First-principles data

## Sc2CuAl3 [R-3m]
r2SCAN results
elongation of the Wulff shape: 1.07
equilibrium crystal shape (ECS) flatness: 1
dominant facet family's share of the equilibrium crystal shape (ECS) area: 41 %
area-weighted mean surface energy from the Wulff construction: 1.56 J m-2
5 nm particle formation energy: -0.313 eV/atom
ECS sphericity: 0.97

## Ni₂Sc₃Si₃ [Cmcm]
r2SCAN results
elongation of the Wulff shape: 1.17
equilibrium crystal shape (ECS) flatness: 1.19
dominant facet family's share of the equilibrium crystal shape (ECS) area: 23 %
area-weighted mean surface energy from the Wulff construction: 1.67 J m-2
5 nm particle formation energy: -0.694 eV/atom
ECS sphericity: 0.93

## Sr₃B₂S₆ [C2/c]
r2SCAN+rVV10 results
elongation of the Wulff shape: 1.06
equilibrium crystal shape (ECS) flatness: 1.13
dominant facet family's share of the equilibrium crystal shape (ECS) area: 28 %
area-weighted mean surface energy from the Wulff construction: 0.50 J m-2
5 nm particle formation energy: -1.531 eV/atom
ECS sphericity: 0.90

## Fe7Rh [P-6m2]
r2SCAN results
elongation of the Wulff shape: 1.02
equilibrium crystal shape (ECS) flatness: 1
area-weighted mean surface energy from the Wulff construction: 1.93 J m-2
5 nm particle formation energy: 0.285 eV/atom
ECS sphericity: 0.96
area fraction of {0001} facets in the Wulff shape: 0.3 %

## Zr₇Ba₂O₁₆ [R3̄]
r2SCAN results
elongation of the Wulff shape: 1.45
equilibrium crystal shape (ECS) flatness: 1
dominant facet family's share of the equilibrium crystal shape (ECS) area: 88 %
area-weighted mean surface energy from the Wulff construction: 0.89 J m-2
5 nm particle formation energy: -3.542 eV/atom
ECS sphericity: 0.822

## MnP-type PtGe
r2SCAN results
elongation of the Wulff shape: 1.03
equilibrium crystal shape (ECS) flatness: 1.16
dominant facet family's share of the equilibrium crystal shape (ECS) area: 34.6 %
area-weighted mean surface energy from the Wulff construction: 1.05 J m-2
5 nm particle formation energy: -0.332 eV/atom
ECS sphericity: 0.93

## Ba₇Sb₃O₂ [I4/mmm]
r2SCAN results
elongation of the Wulff shape: 1
equilibrium crystal shape (ECS) flatness: 1.15
dominant facet family's share of the equilibrium crystal shape (ECS) area: 27 %
area-weighted mean surface energy from the Wulff construction: 0.42 J m-2
5 nm particle formation energy: -1.655 eV/atom
ECS sphericity: 0.93

## Sc4TeSe3 [Pmmm]
r2SCAN results
elongation of the Wulff shape: 1.24
equilibrium crystal shape (ECS) flatness: 1.129
dominant facet family's share of the equilibrium crystal shape (ECS) area: 46 %
area-weighted mean surface energy from the Wulff construction: 0.42 J m-2
5 nm particle formation energy: -1.558 eV/atom
ECS sphericity: 0.82

## ZnHf₄N₂ [Cmcm]
r2SCAN results
elongation of the Wulff shape: 1.09
equilibrium crystal shape (ECS) flatness: 1.01
dominant facet family's share of the equilibrium crystal shape (ECS) area: 43 %
area-weighted mean surface energy from the Wulff construction: 2.08 J m-2
5 nm particle formation energy: -0.986 eV/atom
ECS sphericity: 0.92

## InPt₃Mg₂ [Cmmm]
r2SCAN+rVV10 results
elongation of the Wulff shape: 1.02
equilibrium crystal shape (ECS) flatness: 1
area-weighted mean surface energy from the Wulff construction: 1.526 J m-2
5 nm particle formation energy: -0.592 eV/atom
ECS sphericity: 0.92

## double perovskite ScSr₂SbO₆ [P2₁/c]
r2SCAN results
elongation of the Wulff shape: 1.01
equilibrium crystal shape (ECS) flatness: 1.026
dominant facet family's share of the equilibrium crystal shape (ECS) area: 30 %
area-weighted mean surface energy from the Wulff construction: 1.40 J m-2
5 nm particle formation energy: -2.817 eV/atom
ECS sphericity: 0.93

## ordered Hf₂.₅Zr₁.₅N [Ibam]
r2SCAN results
elongation of the Wulff shape: 1.03
equilibrium crystal shape (ECS) flatness: 1.002
dominant facet family's share of the equilibrium crystal shape (ECS) area: 42 %
area-weighted mean surface energy from the Wulff construction: 1.71 J m-2
5 nm particle formation energy: -0.467 eV/atom
ECS sphericity: 0.91

## InTbGe₂O₇ [C2]
r2SCAN results
elongation of the Wulff shape: 1.022
equilibrium crystal shape (ECS) flatness: 1.14

## HfMn₂S₆ [P3̄m1]
r2SCAN+rVV10 results
elongation of the Wulff shape: 1
equilibrium crystal shape (ECS) flatness: 4.3
dominant facet family's share of the equilibrium crystal shape (ECS) area: 48 %
area-weighted mean surface energy from the Wulff construction: 0.36 J m-2
5 nm particle formation energy: -1.026 eV/atom
ECS sphericity: 0.67

## ZrGe3 [Cmcm]
r2SCAN+rVV10 results
elongation of the Wulff shape: 1.02
equilibrium crystal shape (ECS) flatness: 1.12
dominant facet family's share of the equilibrium crystal shape (ECS) area: 44 %
area-weighted mean surface energy from the Wulff construction: 1.185 J m-2
5 nm particle formation energy: -0.235 eV/atom
ECS sphericity: 0.94

## Zn₂Zr₃O [P4₁32]
r2SCAN results
elongation of the Wulff shape: 1
equilibrium crystal shape (ECS) flatness: 1
dominant facet family's share of the equilibrium crystal shape (ECS) area: 40 %
area-weighted mean surface energy from the Wulff construction: 1.686 J m-2
5 nm particle formation energy: -0.924 eV/atom
ECS sphericity: 0.99